First-principles data

HSE06 with spin-orbit coupling predicts that PbInBr₃ (Cmcm, orthorhombic) has a band gap with spin-orbit coupling in HSE06 of 2.16 eV, a spin splitting at the valence edge in HSE06 of 0.000 meV, a Rashba coefficient of the valence edge in HSE06 of 0.00 eV Å, a spin splitting at the conduction edge in HSE06 of 0.000 meV, a Rashba coefficient of the conduction edge in HSE06 of 0.00 eV Å and a valley splitting of the valence edge in HSE06 of 0.000 meV.